{"compound": "tetragonal Mn2ZnGa", "space_group": "P4/mmm, #123", "system": "substitutional aluminum impurity at the gallium site, 1/8 substitution", "method": "DFT (r2SCAN)", "cell parameter a [Å]": 3.855, "c lattice constant [Å]": 3.680, "avg. dopant–NN distance (12 neighbors) [Å]": 2.681, "relative variation of the volume per atom [%]": -0.031}
{"compound": "tetragonal V5B2C", "space_group": "I4/mcm, #140", "method": "DFT (r2SCAN)", "cell parameter a [Å]": 5.550, "c lattice constant [Å]": 10.21}
{"compound": "IrRh4", "system": "(110) film, about 8 Å thick ({210} on the underlying cubic axes)", "method": "DFT-PBEsol", "cell parameter a [Å]": 3.788, "cell parameter along the b axis [Å]": 8.474, "nearest-neighbor distance averaged over all atoms [Å]": 2.594, "z_max − z_min of the atomic positions [Å]": 7.372}
{"compound": "monoclinic Y2PdGa", "space_group": "P21/m, #11", "system": "substitutional gold impurity at the palladium site, 1/8 substitution", "method": "DFT (r2SCAN)", "cell parameter a [Å]": 5.930, "cell parameter along the b axis [Å]": 4.490, "c lattice constant [Å]": 7.511, "avg. dopant–NN distance (9 neighbors) [Å]": 3.006, "relative variation of the volume per atom [%]": 0.518}